B2GP-PLYP-D3(BJ)//ωB97X-D3(BJ) gives gaseous VO2F (name: fluorodioxovanadium) (remark: not checked against measurements) a vertical electron affinity of 1.81 eV and an adiabatic electron affinity of 2.24 eV.
PBE0-D3(BJ)//ωB97X-D3(BJ) predicts that gaseous TeI4 (name: tellurium tetraiodide) (remark: not checked against measurements; probably a little low, as the bonds to iodine come out too short) has a vertical electron affinity of 2.47 eV and an anion vertical detachment energy of 3.93 eV.